Simulation summary

Calculations on a neutral Ta vacancy in TaSSe (#186) (24-site supercell, all Δμ = 0 relative to the elemental phases) with LDA (remark: doubtful: it includes the strain energy of another functional's geometry) yield a defect formation energy of 4.70 eV.